* SnGeSi4 in C2221: GFN1-xTB (tight binding) energy relative to the composition-weighted average of GeSi2 and SnSi2 in their I-4m2 forms -96.18 meV per atom